Calculated properties

At the DFT-PBEsol level, C2N3Zr5 (space group R-3m) shows a ΔHf of -1.6 eV/atom.